First-principles data

interstitial K in a-C:H (36 at.% H), q = 0, cell-to-cell mean by r²SCAN (remark: not checked against measurements; the glass is a bond-switching model; charge or spin leaves the guest in some cells; an electronic state is unsure) => migration barrier over 10 Å from the lowest-energy site 1.54 eV